Relaxed structures from a DFT study of one impact of a neutral 25 eV Ar atom on Ge(100)-(2×1), with one Cl on each dimer atom; incident along the normal, aimed at a point 0.1 Å from the highest Ge atom, on a line that passes 0.70 Å from Cl 2.0 Å above the top and 0.10 Å from Ge at the top

They can include metastable forms, forms that only their symmetry keeps from distorting, and reference structures, such as a clean host or a free molecule. Many lattices were held, and may come from another functional. Learned potentials proposed many of the starting structures, and made any amorphous part.

A slab after an impact (16 Cl, 144 Ge and 32 H atoms), relaxed in r2SCAN with the first 64 atoms held:
192
Lattice="11.3135 11.3135 0 -11.3135 11.3135 0 0 0 28.1" pbc="T T F"
H -0.846 1.982 2
H 0.846 3.674 2
H -3.676 4.809 2.005
H 1.982 4.811 2
H -1.98 6.505 2.005
H 3.675 6.503 2
H -6.503 7.639 2
H -0.848 7.637 2.005
H 4.811 7.639 2
H -4.811 9.331 2
H 0.848 9.333 2.005
H 6.503 9.331 2
H -9.333 10.465 2.005
H -3.675 10.467 2
H 1.98 10.465 2.005
H 7.639 10.467 2
H -7.637 12.162 2.005
H -1.982 12.16 2
H 3.676 12.162 2.005
H 9.331 12.16 2
H -6.505 13.294 2.005
H -0.846 13.296 2
H 4.809 13.294 2.005
H -4.809 14.99 2.005
H 0.846 14.988 2
H 6.505 14.99 2.005
H -3.676 16.122 2.005
H 1.982 16.124 2
H -1.98 17.818 2.005
H 3.675 17.816 2
H -0.848 18.951 2.005
H 0.848 20.647 2.005
Ge 0 2.828 2.937
Ge -2.828 5.657 2.937
Ge 2.828 5.657 2.937
Ge -5.657 8.485 2.937
Ge 0 8.485 2.937
Ge 5.657 8.485 2.937
Ge -8.485 11.313 2.937
Ge -2.828 11.313 2.937
Ge 2.828 11.313 2.937
Ge 8.485 11.313 2.937
Ge -5.657 14.142 2.937
Ge 0 14.142 2.937
Ge 5.657 14.142 2.937
Ge -2.828 16.97 2.937
Ge 2.828 16.97 2.937
Ge 0 19.799 2.937
Ge 1.414 1.414 4.351
Ge -1.414 4.243 4.351
Ge 4.243 4.243 4.351
Ge -4.243 7.071 4.351
Ge 1.414 7.071 4.351
Ge 7.071 7.071 4.351
Ge -7.071 9.899 4.351
Ge -1.414 9.899 4.351
Ge 4.243 9.899 4.351
Ge 9.899 9.899 4.351
Ge -4.243 12.728 4.351
Ge 1.414 12.728 4.351
Ge 7.071 12.728 4.351
Ge -1.414 15.556 4.351
Ge 4.243 15.556 4.351
Ge 1.414 18.384 4.351
Ge -0.009 5.669 5.741
Ge -5.738 11.44 5.657
Ge 8.501 14.119 5.742
Ge 2.781 19.808 5.7
Ge 2.805 2.858 5.762
Ge -5.634 5.661 5.786
Ge -2.863 8.505 5.775
Ge 2.843 8.464 5.756
Ge 0.017 11.288 5.78
Ge 5.672 11.292 5.754
Ge -2.805 14.105 5.762
Ge 2.847 14.118 5.777
Ge -5.634 16.944 5.771
Ge 0.025 16.943 5.756
Ge -2.809 19.771 5.772
Ge 0 22.613 5.76
Ge -4.319 10.108 7.017
Ge 4.138 18.381 7.105
Ge 1.388 4.265 7.17
Ge -1.403 7.039 7.186
Ge 4.243 7.048 7.169
Ge 1.431 9.851 7.192
Ge 7.059 9.866 7.169
Ge -1.423 12.678 7.207
Ge 4.251 12.672 7.187
Ge 9.89 12.7 7.171
Ge -7.094 12.757 7.169
Ge -4.212 15.5 7.175
Ge 1.408 15.519 7.188
Ge 7.096 15.491 7.181
Ge -1.39 18.324 7.178
Ge 1.399 21.17 7.158
Ge -6.118 8.936 8.255
Ge -8.458 11.252 8.528
Ge 0.1 2.715 8.553
Ge -2.538 5.312 8.554
Ge 2.834 5.641 8.586
Ge 0.021 8.424 8.618
Ge 5.628 8.477 8.593
Ge -2.872 11.274 8.647
Ge 2.839 11.261 8.624
Ge 8.474 11.278 8.574
Ge -5.61 14.078 8.601
Ge -0.02 14.112 8.612
Ge 5.695 14.071 8.592
Ge -2.792 16.896 8.6
Ge 2.808 16.967 8.604
Ge 0.035 19.728 8.592
Cl -4.205 7.815 8.741
Ge -9.804 12.655 9.918
Ge -7.032 15.526 9.925
Ge 4.287 15.537 9.922
Ge -4.227 18.355 9.91
Ge -1.392 21.176 9.917
Ge -1.445 9.792 10.01
Ge 1.396 12.688 9.981
Ge -1.214 4.014 10.105
Ge 1.459 7.035 10.076
Ge 4.242 9.863 10.109
Ge -4.235 12.679 10.139
Ge 7.084 12.651 10.066
Ge -1.406 15.494 10.115
Ge 1.434 18.35 10.107
Ge -7.161 9.96 10.169
Ge -3.637 6.4 10.402
Ge -11.219 11.228 11.283
Ge -8.336 14.003 11.307
Ge 2.857 14.144 11.312
Ge -5.625 16.942 11.304
Ge -2.811 19.761 11.292
Ge -0.05 11.277 11.377
Ge 5.676 16.921 11.412
Ge 0.106 5.566 11.513
Ge 8.531 14.029 11.497
Ge -2.67 8.28 11.586
Ge 2.82 8.461 11.574
Ge -5.606 11.213 11.62
Ge 5.671 11.278 11.56
Ge -2.803 14.067 11.605
Ge 0.027 16.925 11.553
Ge 2.869 19.737 11.598
Ge 1.546 4.062 12.78
Ge 4.305 6.958 12.849
Ge 9.984 12.569 12.824
Ge -1.463 18.403 12.835
Ge -6.597 7.345 12.905
Ge -4.368 9.465 12.904
Ge 7.143 9.778 12.86
Ge 1.34 9.937 12.904
Ge -9.843 10.003 12.907
Ge 4.218 12.801 12.864
Ge 7.083 15.476 12.87
Ge -4.305 15.563 12.864
Ge 1.592 15.555 12.881
Ge -1.466 12.494 12.99
Ge -7.149 12.617 12.997
Ge -1.165 7.03 13.051
Ge 0.79 1.973 13.736
Ge 3.361 5.053 14.043
Ge -0.429 20.264 14.038
Ge 6.185 7.899 14.11
Ge 9.063 10.688 14.068
Ge 2.347 11.828 14.099
Ge 0.546 13.61 14.118
Ge -6.176 14.591 14.113
Ge 3.586 16.65 14.107
Ge -3.326 17.435 14.101
Ge -2.722 5.551 14.206
Ge 5.192 14.661 14.16
Ge -0.512 9.04 14.283
Ge -2.572 10.573 14.412
Ge -8.826 11.599 14.595
Cl -1.594 4.155 15.455
Cl -3.927 6.737 15.579
Cl -5.644 10.895 15.823
Cl 2.671 5.583 16.023
Cl 5.708 8.429 16.145
Cl 2.912 11.337 16.122
Cl 8.615 11.317 16.087
Cl -2.745 16.942 16.115
Cl 0.069 19.771 16.086
Cl 5.674 14.132 16.193
Cl 0.19 14.186 16.163
Cl -5.752 14.446 16.218
Cl 3.027 17.046 16.155
Cl 0.139 8.627 16.314
Ge -3.583 10.579 16.836
Cl -2.962 12.666 17.29
